Computed values

Au4InBi (R3), uniaxial strain ε = -1.5% along [0001] by DFT-PBEsol (remark: doubtful) => strain energy Es 0.727 meV atom⁻¹
PbCdBr4, two-dimensional (2D) nanosheet, strained +1% along both in-plane axes by DFT-PBE => EA 3.92 eV
CaCoNiP2 (I-4m2), +3.6% uniaxial strain along [001], other dimensions held by DFT-PBE => magnetic moment 0.19 Bohr magnetons per atom
α-cuprous aluminum tetrachloride by PBEsol+D3(BJ) => direction-averaged hole mass mh (harmonic mean) 2.492 mₑ
CoPtB (Ima2) by DFT-PBEsol => density of states within about 0.2 eV of the Fermi energy 0.856 states/eV per atom, near-EF spin polarization -37.82 %, highest spin moment of any atom 0.615 μ_B
Sr2TiSnO6 (Fm-3m) by PET-OMat-S (machine-learned potential) => lowest Γ-point phonon frequency excluding acoustic modes (imaginary reported as negative) -130.3 cm-1
NiO (R-3m), +2.4% uniaxial strain along [0001] by revPBE (remark: doubtful) => direction-averaged hole mass mh (harmonic mean) 1.380 mₑ [experiment: unstrained NiO (rocksalt, Fm-3m): hole mass = 6 m_e]
TiTa2V5C4 (P3m1) by DFT-PBE => V/N 12.1 Å3/atom
ordered RbCuCl1.5Br1.5 (Cm), uniaxial strain ε = -1% along [100] by DFT-PBEsol => largest Cl–ligand distance in the first coordination shell 2.498 Å
Sc2InAl3N6 (Amm2) by DFT (LDA) (remark: doubtful) => electron band mass 0.31 mₑ
SnSe2 (tin diselenide), two-dimensional (2D) nanosheet, uniaxial ΔL/L0 = +1.2% along the in-plane direction orthogonal to a shortest lattice vector by HSE06@PBE => calculated energy gap 1.35 eV
YScInN3 (C2/m), C2/m chemical order, 71% hetero-pairs by DFT-PBEsol => calculated energy gap 1.06 eV